Formula	Space group	Functional	Remark	net magnetic moment μ [μ_B/atom]
K3Mg2Cr2F12	C2/c	r²SCAN+U	the magnetic order is undecided	0.37